Calculated properties

Crystal	Symmetry	System	Theory	Remark	Result
NaO2Cl	No. 15	[001] axis strained uniaxially by +0.5%	GGA-PBEsol	-	calculated smallest direct gap 2.380 eV
Co4CdInGe4	No. 12	-	GGA-PBEsol	-	formation energy -0.07 eV/atom
Ga2BN2P	No. 44	-	r²SCAN	-	lattice constant a 3.207 Å; lattice constant b 9.318 Å; lattice constant c 4.673 Å; density 4.977 g/cm³; mean distance to the nearest neighbour 1.790 Å
YCu4Ga	No. 65	-	GGA-PBEsol	-	lowest optical phonon at the zone centre (negative if imaginary) 92.60 cm⁻¹; electron-phonon coupling constant λ 0.340; electrons' mean free path at 300 K 8.954 nm
CsNaMg2AsP	No. 44	-	SCAN+rVV10	-	formation energy -0.74 eV/atom
CuC2As3	No. 63	-	rVV10	-	density 5.147 g/cm³; mean distance to the nearest neighbour 1.984 Å; lattice constant a 3.021 Å; lattice constant b 7.246 Å; lattice constant c 18.41 Å; mean distance from the As site to its first shell of neighbours 1.913 Å
TaIr2Cu	No. 139	-	HSE06	without LO-TO splitting	highest zone-center phonon frequency 211 cm-1
KYSeTe	No. 160	-	r²SCAN	-	calculated band gap 1.78 eV
Co3NiSi8	No. 221	ε_biax = +4.5% in the (110) plane, all other strains zero	r²SCAN	-	electron-phonon coupling constant λ 0.387; electrons' mean free path at 300 K 10.33 nm
Y2Sc2AlN5	No. 160	-	GGA-PBEsol	-	bulk modulus 196 GPa
CsLaTeSe	No. 160	-	r²SCAN	without LO-TO splitting	highest zone-center phonon frequency 153 cm-1
BeZnTe2	No. 160	(0001)-plane biaxial strain: -1.2%	r²SCAN	-	lattice constant a 4.116 Å; lattice constant c 20.58 Å; density 5.439 g/cm³; mean distance to the nearest neighbour 2.493 Å; shortest distance from Te to its first shell of neighbours 2.444 Å; longest distance from Te to its first shell of neighbours 2.628 Å
In4GaPAs4	Imm2	-	GGA-PBEsol	-	formation energy -0.21 eV/atom
Hf2GeS4Se2	No. 8	uniaxially strained by -1.5% along [010], zero transverse strain	r²SCAN+D3(BJ)	doubtful: two programs disagree under rVV10	longest distance from S to its first shell of neighbours 2.556 Å
HfCuSi2	No. 129	ε_biax = +2.4% in the (001) plane, all other strains zero	WC	-	calculated band gap 0.00 eV
Mg3IrNi2In3	No. 189	-	GGA-PBEsol	-	formation energy -0.16 eV/atom
Mo2W2Se3S5	No. 8	-	r²SCAN+D3(BJ)	-	mean distance from Se to its 3 nearest neighbours 2.524 Å; mean distance from S to its 3 nearest neighbours 2.404 Å
Al3BP3Sb	No. 156	-	r²SCAN	without LO-TO splitting	highest zone-center phonon frequency 567 cm-1
CsKH2O2	No. 1	-	GGA-PBEsol	doubtful: it relaxed to a cell whose proportions differ from the given one's by over 8%	volume 16.0 Å³/atom
Tl2Cu6Se3S	No. 8	-	GGA-PBEsol	-	volume 18.4 Å³/atom
ordered Sc0.5In0.5N	No. 59	-	r²SCAN	doubtful	mean electron effective mass 0.75 m_e
TaNbW2BC	No. 1	-	SG4	-	calculated band gap 0.00 eV
BaF2	No. 189	-	SCAN0	doubtful: it includes the strain energy of another functional's geometry	energy relative to the fluorite structure 27.55 meV/atom
Ca3SeC3	No. 65	[010] axis strained uniaxially by +1%	r²SCAN	-	volume 21.2 Å³/atom
K4H2SeSI2	No. 6	-	r²SCAN	-	density 2.675 g/cm³; mean distance to the nearest neighbour 2.450 Å; lattice constant a 6.937 Å; lattice constant b 5.023 Å; lattice constant c 9.395 Å; β of the conventional cell 97.23 °
Li6YLuBi4	No. 12	-	r²SCAN	without LO-TO splitting	highest zone-center phonon frequency 387 cm-1
In3Al3NP5	No. 156	[1-100] axis strained uniaxially by +1.5%	HSE06	-	calculated band gap 0.27 eV
Au4Se4Br3Cl	No. 1	-	GGA-PBEsol	doubtful	mean electronic relative permittivity 10.21; long-wavelength refractive index (mean over directions) 3.195
YIn4P5	No. 119	-	GGA-PBEsol	-	elastic constant C44 -0.90 GPa
Rb5CuSbAs	No. 160	-	ωB97X	-	calculated smallest direct gap 5.110 eV
IrPd5As	No. 123	-	SevenNet-0 (machine-learned potential)	-	shear modulus (Hill average) 47.74 GPa; Young's modulus (Hill average) 132.2 GPa; elastic constant C11 233.7 GPa; elastic constant C12 177.6 GPa; elastic constant C13 167.3 GPa; elastic constant C33 221.4 GPa
HgAlSF	No. 156	-	r²SCAN	doubtful: it includes the strain energy of another functional's geometry	formation energy -1.62 eV/atom